First-principles data

[MACE-MPA-0 (machine-learned potential)] ordered Hf0.8Zr0.2N (R-3m, No. 166), +0.5% [11-20] uniaxial strain: volume per atom = 12 Å³ per atom
[LAK] MoCr3O8 (P2/m, No. 10), -2.4% [001] uniaxial strain: mean density of states in a window of roughly ±0.4 eV centred on EF = 0.271 states/eV per atom, spin polarization P close to the Fermi level = 78.84 %, max. atomic spin moment ms = 2.561 Bohr magnetons
[HSE06@PBE] ordered Ga0.2Al0.8Sb (I-4, No. 82): calculated E_gap = 1.5 eV [lab value: Ga0.2Al0.8Sb (alloy, F-43m): band gap = 1.49 eV (300 K, cast ingot, p-type 8.6e17 to 2.8e18 cm-3, optical)]
[PBEsol] TaNb4N5 (Amm2), +0.8% biaxial strain in the (001) plane: mean density of states in a window of roughly ±0.2 eV centred on EF = 0.103 states/eV per atom, strain-induced change in total energy = 2.829 meV per atom, direction-averaged in-plane stress σip (positive for tension) = 5.736 GPa